Task: estimate the r2SCAN meta-GGA result for Ga2Al3BSb6 [Cm, #8].
Answer: formation energy -0.06 eV/atom

Q: What does PET-OMat-S+D3(BJ) (machine-learned potential) give for Rb3RhH6 (110) [Fm-3m, #225] (film 12.2 angstroms in thickness)?
A: The E_surf is 0.42 J m-2.